Calculations on Pb2CGe in #160 with r2SCAN meta-GGA yield a lowest optical phonon at the zone centre (negative if imaginary) of 26.51 cm⁻¹.
With PBEsol+SOC, we obtain for ZrAgZn2 in Fm-3m a lowest optical phonon at the zone centre (negative if imaginary) of 128.2 cm⁻¹.